Ag3CuBr2Cl6 (Cm); optB88-vdW (remark: doubtful: it includes the strain energy of another functional's geometry); energy of mixing ΔE_mix (reference states: Ag2BrCl3 and Cu2BrCl3, both in space group Pm): -1.032 meV per atom